DFT results

With r2SCAN, we obtain for the Gd1 K1 Na1 Nb1 O5(101) surface [P4/nmm] (terminated by half a layer of Na over 2 O, from the bulk band edges) an E_vac − E_VBM of 4.14 eV.